PET-MAD-S 1.6+D3(BJ) (machine-learned potential) gives monoclinic AlFrS2 (space group C2/c) a polycrystalline shear modulus in the Voigt-Reuss-Hill approximation of 9.04 GPa, an E_Hill of 23.43 GPa, a νH of 0.296, a polycrystalline longitudinal elastic wave velocity vl of 2.775 km/s, a shear sound speed (polycrystalline) of 1.494 km/s and an elastic-constant Debye temperature TD of 156.1 K.
PBEsol+DMFT gives Sc4FeRu3 (space group Im-3m) a largest paramagnetic-state d-shell local moment at long times of 1.435 μ_B, a maximum equal-time d-shell moment of 2.091 μ_B and a m*/m_band of 1.910.